Crystal & Case & Method & Remark & Result \\
\hline
reaction Mo(C6H6)2* → Mo(cyclo[CCHCHCHCHCH])(C6H6)* + H* on Mo(110) precovered with 4.6 NH per nm² & slab area 1.75 × 10⁻¹⁴ cm² per cell & harmonic transition-state theory on r2SCAN+rVV10//rev-vdW-DF2 & the same calculation in rev-vdW-DF2 missed its lab check on clean surfaces' barriers; may be too fast, as any rise to the separated fragments isn't counted & log10 of the forward rate constant in s⁻¹ at 200 °C 5.1; log10 of the forward rate constant in s⁻¹ at 300 °C 6.5; log10 of the forward rate constant in s⁻¹ at 400 °C 7.5 \\
reaction Ru(acac)2(CO)2* + O* → Ru(CH3C(O)CHC(CH2)O)(acac)(CO)2* + OH* on Ru(10-15) & acac: acetylacetonate & harmonic transition-state theory on r2SCAN+rVV10//rev-vdW-DF2 & the same calculation in rev-vdW-DF2 missed its lab check on barriers; a lower path, on which other bonds change too, may exist & common logarithm of the rate constant of the forward reaction in s⁻¹ per site, at 200 °C and unit coverages -1.1; common logarithm of the rate constant of the forward reaction in s⁻¹ per site, at 300 °C and unit coverages 1.2; common logarithm of the rate constant of the forward reaction in s⁻¹ per site, at 400 °C and unit coverages 2.9; log₁₀(k_−1/s⁻¹), reverse step, per site with θ = 1 for each reacting adsorbate, T = 300 °C -16.2 \\